First-principles data

- auricupride (Cu3Au), Pb atom occupying an Au lattice site, 1 in 8: HSE (remark: doubtful: it includes the strain energy of another functional's geometry) ΔE_sub 0.92 eV
- Sn3Ge7Si2 (P3m1, #156), neutral antisite Ge on the Sn sublattice (next to 1 Si and 3 Sn), 36-atom cell: r²SCAN (remark: doubtful) electronic density of states near the Fermi level (within about 0.4 eV) 0.111 states/eV per atom